First-principles data

compound & system & method & remark & log10 k$_{des}$ (k$_{des}$ in s⁻¹) for the gaseous product at 250 °C \\
\hline
amorphous SiO$_{2}$ film surface with an areal OH density of 4.1/nm² & reaction O-H* + Ru(acac)3 → O-Ru(acac)2* + Hacac (Ru(acac)3 = tris(acetylacetonato)ruthenium) at a full inhibitor layer of bis(dimethylamino)dimethylsilane (bound by SiMe2(NMe2)2 + H* → SiC4H12N* + C2H7N; 2.1 per nm²), less one molecule per cell,, lateral cell area 1.45 nm², under 10 Pa of gas & transition-state theory on rev-vdW-DF2//r²SCAN+rVV10 & not checked against measurements; one patch of a glass that a learned potential made; the reference layer relaxed to a lower form; the slab has a lower form; with estimated vibrations & 10.3 \\